With optB88-vdW//rev-vdW-DF2, we obtain for the reaction cyclo[CH2CH2CH2CH2CH2CH]* → cyclo[CH2CH2CH2CH2CHCH]* + H* on Ir(211) (remark: not checked against measurements) a ΔE_r (each adsorbed species calculated separately) of -0.65 eV.
With r2SCAN molecular dynamics, we obtain for the recoil ejection of O from the surface of fluorinated monoclinic ZrO2(001), with 7.5 bridging F per nm² (individual trajectory of oxygen recoiling perpendicularly outward from 0.22 Å below the slab's highest atom, initial kinetic energy 10.43 eV, 2 O–Zr bonds to the surface, 0 K, 1.07 nm² cell) an O rise (t = 65.07 fs) of 3.57 angstrom.
Calculations on perovskite CaZrO3 ((001) film at 0% biaxial strain, space group Pnma) with DD-PBE0 on r2SCAN+rVV10 geometries (remark: not checked against measurements) yield a theoretical E_gap of 6.1 eV.
With rev-vdW-DF2, we obtain for Si-terminated TiSi(210) (lattice constants b < c < a) with adsorbed CHNH a d(C_ads–Si_surf), shortest of 1.84 angstrom, a d(C_ads–Ti_surf), shortest of 2.22 angstrom, a d(N_ads–Ti_surf), shortest of 2.09 angstrom, a d_C–H of the adsorbed species of 1.10 angstrom, a d_C–N of the adsorbed species of 1.38 angstrom and a d_N–H of the adsorbed species of 1.03 angstrom.
With ωB97M-V/C-PCM//B3LYP-D4, we obtain for the cleavage of the Si–Br bond in the Si(SiH3)3–Br cluster model of halogen-etched silicon by HF2⁻ in aqueous solution (3 additional explicit H₂O, etchant at 1 mol L⁻¹, associative reaction path) (remark: this method missed its lab check; no saddle was found, so a constrained structure stands in for it) a G(TS1) − G(separated reactants) for Si–F formation at 25 °C of 35.3 kJ/mol and a ΔG(isolated reactants → transition state 2) for cleavage of the Si–Br bond at 25 °C of 21.8 kJ/mol.
Calculations on ZrF4 (P21/c) with RPBE//rev-vdW-DF2 (remark: not checked against measurements) yield a formation enthalpy of -3.5 eV atom⁻¹. In experiments on ZrF4 (C2/c), the formation enthalpy is -1910 kJ/mol, or -3.959 eV/atom.
With rev-vdW-DF2, we obtain for SiCl2CH3 on Co(0001) a q_Bader(ads) of -0.14 e, a change in work function due to adsorption of one adsorbate per 0.85 nm² of -0.48 eV and a highest adsorbate normal-mode frequency (harmonic approximation) of 3033 cm⁻¹.
Calculations on interstitial chlorine (Cl_i) in pentamolybdenum trisilicide (Mo5Si3) (I4/mcm, tetragonal) with r2SCAN meta-GGA (remark: a host atom left its site as it relaxed) yield a defect relaxation volume (192-site supercell) of 19.7 Å³, a separation between the defect atom and its nearest Si neighbour of 2.10 angstrom and a Bader charge of the Cl defect atom of -1.08 e.
With HSE06 hybrid DFT, we obtain for a vacancy on the lanthanum sublattice (VLa) in hexagonal lanthanum oxide (P-3m1, trigonal) (charge 0, spin 1/2, about C1 symmetry, nucleus: La with 7 O at 2.28 to 2.79 Å, 2.63 Å from the atom with the most spin) (remark: a lower, rearranged state exists; the state is in doubt; the isotropic part lacks core polarization) a ¹³⁹La isotropic hyperfine coupling constant of -9.19 MHz and an anisotropic ¹³⁹La hyperfine coupling constant b (A∥ = a + 2b) of 0.55 MHz.
Calculations on the Mo2N (fcc metal with ordered N in half of its octahedral holes)(001) / hcp Ru(0001) junction (listed from the bottom up, matched at 6:17 surface cells, strained by up to 1.8%, each crystal's close-packed rows turned from the last one's by 4°) with GGA-PBEsol (remark: the same calculation in r2SCAN missed its lab check; an idealized interface) yield a work of adhesion of Ru on Mo2N of 3.83 J/m².
With r2SCAN meta-GGA, we obtain for antimony on a lattice site next to interstitial oxygen (Sb_Si–O_i) in silicon (Si) (charge +1, C1 but nearly Cs symmetry, local vibrational mode: the highest of 2, an asymmetric Si-O-Si stretch) a harmonic wavenumber shift Δν on substituting ¹⁸O for ¹⁶O at the defect's oxygen site of -53.3 cm⁻¹.
With HSE06 + a hydrogenic model with r2SCAN's band mass, we obtain for an arsenic-for-silicon substitution (AsSi) in beta-molybdenum disilicide (remark: an unsure finite-size correction; this method missed its lab check) an ε(+/0) − E_v of 0.54 eV and an E_c − ε(+/0) of 0.00 eV.